First-principles data

fluorinated monoclinic HfO2(-111), with 18.3 F per nm², O atom (bonded to C, and to Hf of the surface) of intact adsorbed CoCp(CO)2, coverage 0.76 per nm²
functional: HSE06 ΔSCF on r²SCAN+rVV10 geometries
remark: not checked against measurements; the surface is metastable, as it has a lower form; a bond of the surface opens
core-level O 1s binding-energy shift (relative to O bonded to C in gaseous CoCp(CO)2): 0.51 eV

amorphous In-Ga-Zn oxide (In:Ga:Zn = 1:1:2), O atom (of those within 4 Å) whose 1s level changes most at an O vacancy holding one H (charge -1; with two electrons trapped on metals)
functional: HSE06 ΔSCF on r²SCAN geometries
remark: not checked against measurements; a learned potential made the glass; without the cell's charged background, about 0.2 eV higher per unit of positive charge; most sites may ionize in a larger cell; some sites include a lasting rearrangement of the glass; most sites are probably less stable than at charge +1
core-level O 1s binding-energy shift (relative to its element's mean in the defect-free film, mean over 29 sites): -0.33 eV
core-level O 1s binding-energy shift (relative to its element's mean in the defect-free film, lowest of 29 sites): -1.46 eV
core-level O 1s binding-energy shift (relative to its element's mean in the defect-free film, highest of 29 sites): 0.93 eV
core-level O 1s binding-energy shift (relative to its element's mean in the defect-free film, mean over the 3 sites where it's bonded to 1 Ga and 2 Zn): 0.13 eV
core-level O 1s binding-energy shift (relative to its element's mean in the defect-free film, mean over the 3 sites where it's bonded to 1 Ga and 3 Zn): 0.51 eV
core-level O 1s binding-energy shift (relative to its element's mean in the defect-free film, mean over the 3 sites where it's bonded to 1 In, 1 Ga and 2 Zn): 0.15 eV

amorphous Al2O3 sandwiched between Mo(110) electrodes with 6.2 additional O atoms/nm², O atom (bonded to 1 Al at 1.76 Å and 2 Mo at 2.06 to 2.10 Å; 3.6 Å from the defect's centre; 1.9 Å into the amorphous Al2O3 from the electrode's outer plane) at interstitial C (in the electrode's outer plane) in a stack
functional: PBEsol ΔSCF on r²SCAN geometries
remark: atoms' shifts narrowly missed their lab check; one small model of the interface; the stack has a lower, rebuilt form; includes a wider rearrangement of the stack; the shift's zero is unsure by a few tenths of an eV
core-level O 1s binding-energy shift (relative to the mean line 3 to 5.5 Å from the metal in the amorphous Al2O3 without the defect): -1.48 eV
initial-state part of the O 1s shift (relative to the mean line 3 to 5.5 Å from the metal in the amorphous Al2O3 without the defect): -0.11 eV
final-state (screening) part of the O 1s shift (relative to the mean line 3 to 5.5 Å from the metal in the amorphous Al2O3 without the defect): -1.37 eV

amorphous SiO2 sandwiched between Mo(110) electrodes with 1.8 additional O atoms/nm², O atom (bonded to 2 Mo at 1.97 to 2.08 Å and 1 La at 2.21 Å; bonded to the added La; 1.3 Å outside the electrode's outer plane) at La on Mo's site (1.6 Å into the amorphous SiO2 from the electrode's outer plane) in a stack
functional: PBEsol ΔSCF on r²SCAN geometries
remark: atoms' shifts narrowly missed their lab check; one small model of the interface; the stack has a lower, rebuilt form; includes a wider rearrangement of the stack; atoms move off their sites
core-level O 1s binding-energy shift (relative to the same atom without the defect): -0.16 eV
initial-state part of the O 1s shift (relative to the same atom without the defect): -0.36 eV
final-state (screening) part of the O 1s shift (relative to the same atom without the defect): 0.20 eV

amorphous Hf0.5Zr0.5O2 on amorphous SiO2, O atom (bonded to 2 Zr at 2.05 to 2.15 Å and 1 Hf at 2.21 Å; 1.5 Å from the defect's centre; 3.2 Å into the amorphous Hf0.5Zr0.5O2 from the interface) at an O vacancy (charge +2; 2.7 Å into the amorphous Hf0.5Zr0.5O2 from the interface) in a stack
functional: HSE06 ΔSCF
remark: atoms' shifts narrowly missed their lab check; one small model of the interface; includes a wider rearrangement of the stack; atoms move off their sites
core-level O 1s binding-energy shift (relative to the same atom without the defect): 0.46 eV

TaN(100) (cubic, clean, distorted), O atom (bonded to H, and to Ta of the surface) of intact adsorbed OH, coverage 0.65 × 10¹⁴ cm⁻²
functional: RPBE ΔSCF on r²SCAN+rVV10 geometries
remark: not checked against measurements; the thin slab distorts; the surface is metastable, as it has a lower form; the slab is probably too thin, so it may be 0.4 eV off
core-level O 1s binding-energy shift (relative to O bonded to 2 H in gaseous H2O, after adding the adsorbate-free surface's work function): -5.36 eV

amorphous InGaZnO4 with an amorphous SiO2 overlayer, O atom (bonded to 1 O at 1.45 Å and 2 Zn at 1.99 to 2.04 Å; bonded to the added O; 2.5 Å into the amorphous InGaZnO4 from the interface) at interstitial O (charge 0; 1.7 Å into the amorphous InGaZnO4 from the interface) in a stack
functional: PBEsol ΔSCF on HSE06 geometries
remark: atoms' shifts narrowly missed their lab check; one small model of the interface; a final state kept from drawing electrons into an empty level
core-level O 1s binding-energy shift (relative to the mean line inside the amorphous InGaZnO4 without the defect): 1.64 eV
initial-state part of the O 1s shift (relative to the mean line inside the amorphous InGaZnO4 without the defect): 1.08 eV
final-state (screening) part of the O 1s shift (relative to the mean line inside the amorphous InGaZnO4 without the defect): 0.56 eV

amorphous 3:2:1 indium-gallium-zinc oxide, O atom (neighbours Ga at 1.88 Å (which has 4 O), Zn at 2.07 Å (4 O), In at 2.10 Å (4 O), Zn at 2.49 Å (5 O); 2.48 Å from the defect) at an O vacancy (charge +2; the missing O was bonded to 1 In, 1 Ga and 2 Zn; nearest metals In at 2.2 Å, Zn at 2.3 Å, Ga at 2.5 Å, Zn at 2.6 Å and In at 3.6 Å)
functional: HSE06 ΔSCF on r²SCAN geometries
remark: not checked against measurements; a learned potential made the glass; includes a lasting rearrangement of the glass; without the cell's charged background, about 0.2 eV higher per unit of positive charge
core-level O 1s binding-energy shift (relative to its element's mean in the defect-free film): 1.14 eV

alpha-quartz GeO2 (P3121), hafnium–vacancy complex (Hf_Ge–V_Ge), charge 0, atom: O with 1 Ge at 1.72 Å and 1 Hf at 2.01 Å, 2.0 Å from the defect
functional: r²SCAN ΔSCF
remark: such values missed their lab check
core-level O 1s binding-energy shift (relative to the perfect crystal): -1.18 eV
initial-state part of the O 1s shift (relative to the perfect crystal): -1.01 eV
final-state (screening) part of the O 1s shift (relative to the perfect crystal): -0.17 eV

amorphous Al2O3 with an amorphous ZrO2 overlayer, O atom (bonded to 3 Zr at 2.02 to 2.65 Å; 5.3 Å from the defect's centre; 5.2 Å into the amorphous ZrO2 from the other interface) at an O vacancy (charge +2; 1.8 Å into the amorphous ZrO2 from the interface) in a stack
functional: HSE06 ΔSCF
remark: atoms' shifts narrowly missed their lab check; one small model of the interface; includes a wider rearrangement of the stack
core-level O 1s binding-energy shift (relative to the same atom without the defect): 0.54 eV

(001) silicon with Hf0.5Zr0.5O2 over an interlayer of SiO2, O atom (bonded to 2 Si at 1.63 Å with an angle of 169°; 4.6 Å from the defect's centre; 0.2 Å into the Si from the Si/SiO2 interface at the channel's lower face) at an O vacancy (charge 0; 2.3 Å into the amorphous SiO2 from the SiO2/Hf0.5Zr0.5O2 interface nearest the channel's lower face) in a stack
functional: r²SCAN ΔSCF on HSE06 geometries
remark: atoms' shifts narrowly missed their lab check; one small model of the interface; includes a wider rearrangement of the stack
core-level O 1s binding-energy shift (relative to the same atom without the defect): 0.02 eV

amorphous HfO2 on amorphous InGaZn4O7, O atom (bonded to 1 H at 0.98 Å, 1 Ga at 1.99 Å and 1 In at 2.18 Å; bonded to the added H; 5.4 Å into the amorphous InGaZn4O7 from the interface) at Si on Zn's site with added H (charge +3; 3.7 Å into the amorphous InGaZn4O7 from the interface) in a stack
functional: PBEsol ΔSCF on HSE06 geometries
remark: atoms' shifts narrowly missed their lab check; one small model of the interface; includes a wider rearrangement of the stack
core-level O 1s binding-energy shift (relative to the mean line inside the amorphous InGaZn4O7 without the defect): 1.83 eV
initial-state part of the O 1s shift (relative to the mean line inside the amorphous InGaZn4O7 without the defect): 1.13 eV
final-state (screening) part of the O 1s shift (relative to the mean line inside the amorphous InGaZn4O7 without the defect): 0.70 eV

amorphous SiO2 with an amorphous HfO2 overlayer, O atom (bonded to 1 Si at 1.61 Å and 1 Hf at 1.99 Å with an angle of 133°; 3.3 Å from the defect's centre; 0.7 Å into the amorphous SiO2 from the interface) at interstitial H (charge -1; 2.3 Å into the amorphous SiO2 from the interface) in a stack
functional: r²SCAN ΔSCF on HSE06 geometries
remark: atoms' shifts narrowly missed their lab check; one small model of the interface
core-level O 1s binding-energy shift (relative to the same atom without the defect): -0.48 eV

amorphous 2:1:1 indium-gallium-zinc oxide, random atom, without defects
functional: HSE06 ΔSCF on r²SCAN geometries
remark: not checked against measurements; a learned potential made the glass
core-level O 1s binding-energy shift (relative to its element's mean in the defect-free film, mean over the 5 sites where it's bonded to 1 In, 1 Ga and 1 Zn): -0.10 eV
core-level Zn 2p binding-energy shift (relative to its element's mean in the defect-free film, mean over 16 sites): -0.16 eV
core-level Zn 2p binding-energy shift (relative to its element's mean in the defect-free film, lowest of 16 sites): -0.57 eV
core-level Zn 2p binding-energy shift (relative to its element's mean in the defect-free film, highest of 16 sites): 0.47 eV
scatter (1σ) of the core-level Zn 2p binding-energy shift (over 16 sites): 0.29 eV

amorphous In-Zn oxide (In:Zn = 2:1), O atom (of a hydroxyl; neighbours In at 2.27 Å (which has 6 O), In at 2.31 Å (4 O), In at 2.32 Å (6 O); H at 0.983 Å; 0.98 Å from the defect) at interstitial H (charge -1; as a hydroxyl; nearest metals Zn at 2.4 Å, In at 2.6 Å, In at 2.7 Å, Zn at 2.8 Å and In at 2.9 Å)
functional: LAK ΔSCF on r²SCAN geometries
remark: a learned potential made the glass; it may ionize in a larger cell; metals trap two of the electrons, and in HSE06 such forms are almost never as stable as charge +1; includes a lasting rearrangement of the glass; without the cell's charged background, about 0.2 eV higher per unit of positive charge
core-level O 1s binding-energy shift (relative to its element's mean in the defect-free film): 1.43 eV

MgO, lithium–titanium complex (Li_Mg–Ti_Mg), charge +1, atom: O with 1 Ti at 1.93 Å, 4 Mg at 2.10 to 2.26 Å and 1 Li at 2.25 Å, 1.9 Å from the defect
functional: PBEsol ΔSCF on r²SCAN geometries
remark: such values missed their lab check
core-level O 1s binding-energy shift (relative to the perfect crystal): 0.78 eV

GaN(10-10), with one F on each top Ga and one H on each top N, O atom (in Cl2MoO2; bonded to Mo) of reacted MoO2Cl2 (turned into Cl2FMoO2 (with F from the slab, on F and Ga)), coverage 1.01 × 10¹⁴ cm⁻²
functional: r²SCAN ΔSCF on r²SCAN+rVV10 geometries
remark: not checked against measurements; other products may be lower
core-level O 1s binding-energy shift (relative to O bonded to Mo in gaseous MoO2Cl2): -0.82 eV
initial-state part of the O 1s shift (relative to O bonded to Mo in gaseous MoO2Cl2): 0.60 eV
final-state (screening) part of the O 1s shift (relative to O bonded to Mo in gaseous MoO2Cl2): -1.42 eV

SiO2/4H-SiC (polar faces), O atom (bonded to 2 Si at 1.60 to 1.76 Å with an angle of 116°; 2.9 Å from the defect's centre; 0.4 Å into the amorphous SiO2 from the interface at the C face (000-1) of 4H-SiC) at a Si vacancy (charge -1; spin moment 1 μB; 1.4 Å into the 4H-SiC from the interface at the C face (000-1) of 4H-SiC) in a stack
functional: PBEsol ΔSCF on HSE06 geometries
remark: atoms' shifts narrowly missed their lab check; one small model of the interface; the mean of any spin-split line; atoms move off their sites
core-level O 1s binding-energy shift (relative to the mean line inside the amorphous SiO2 without the defect): -2.15 eV

amorphous InGaZnO4 with an amorphous HfO2 overlayer, O atom (bonded to 1 In at 2.14 Å and 3 Hf at 2.21 to 2.40 Å; 1.5 Å into the amorphous HfO2 from the interface) in a stack
functional: r²SCAN ΔSCF on HSE06 geometries
remark: atoms' shifts narrowly missed their lab check; one small model of the interface
core-level O 1s binding-energy shift (relative to the mean line inside the amorphous HfO2): 0.66 eV

amorphous In-Ga-O with In:Ga = 1:2, random atom, without defects
functional: r²SCAN ΔSCF
remark: not checked against measurements; a learned potential made the glass
core-level O 1s binding-energy shift (relative to its element's mean in the defect-free film, mean over the 8 sites where it's bonded to 2 In and 2 Ga): 0.03 eV
core-level O 1s binding-energy shift (relative to its element's mean in the defect-free film, mean over the 4 sites where it's bonded to 3 In and 1 Ga): -0.14 eV
core-level O 1s binding-energy shift (relative to its element's mean in the defect-free film, mean over the 21 sites where it's bonded to 1 In and 2 Ga): -0.06 eV

Si(001)–Si4O5N2 interface, O atom (bonded to 3 Si at 1.75 to 1.92 Å; 4.7 Å from the defect's centre; 0.7 Å into the amorphous Si4O5N2 from the interface) at an N vacancy (charge +1; 1.6 Å into the amorphous Si4O5N2 from the interface) in a stack
functional: HSE06 ΔSCF
remark: atoms' shifts narrowly missed their lab check; one small model of the interface
core-level O 1s binding-energy shift (relative to the same atom without the defect): 2.17 eV

hydroxylated m-ZrO2(-111) slab with 4.5 bridge-bonded OH per nm² of surface, O atom (bonded to C and Si; one of 3 alike) of intact adsorbed (3-aminopropyl)triethoxysilane, coverage 0.75 × 10¹⁴ cm⁻²
functional: r²SCAN ΔSCF on r²SCAN+rVV10 geometries
remark: not checked against measurements; a bond of the surface opens
core-level O 1s binding-energy shift (relative to O bonded to C and Si in gaseous APTES): 0.30 eV
initial-state part of the O 1s shift (relative to O bonded to C and Si in gaseous APTES): 1.02 eV
final-state (screening) part of the O 1s shift (relative to O bonded to C and Si in gaseous APTES): -0.72 eV

bare C54-TiSi2(001), O atom (bonded to C and Ti, and to Ti of the surface; one of 2 alike) of intact adsorbed Ti(OiPr)4, coverage 0.64 per nm²
functional: r²SCAN ΔSCF on r²SCAN+rVV10 geometries
remark: not checked against measurements; the thin slab distorts; the surface is metastable, as it has a lower form
core-level O 1s binding-energy shift (relative to O bonded to C and Ti in gaseous Ti(OiPr)4, after adding the adsorbate-free surface's work function): -1.24 eV
initial-state part of the O 1s shift (relative to O bonded to C and Ti in gaseous Ti(OiPr)4, after adding the adsorbate-free surface's work function): 0.88 eV
final-state (screening) part of the O 1s shift (relative to O bonded to C and Ti in gaseous Ti(OiPr)4, after adding the adsorbate-free surface's work function): -2.12 eV

amorphous In-Ga-Zn oxide (In:Ga:Zn = 5:1:6), O atom (neighbours Ga at 1.88 Å (which has 4 O), Ga at 1.88 Å (4 O), In at 2.37 Å (5 O), In at 2.48 Å (6 O); 2.46 Å from the defect) at interstitial H (charge -1; as H on metal; nearest metals In at 1.8 Å, Ga at 2.2 Å, Zn at 2.6 Å, Zn at 2.7 Å and Ga at 2.9 Å)
functional: LAK ΔSCF on r²SCAN geometries
remark: not checked against measurements; a learned potential made the glass; usually not the lowest form at this charge; without the cell's charged background, about 0.2 eV higher per unit of positive charge
core-level O 1s binding-energy shift (relative to its element's mean in the defect-free film): 0.71 eV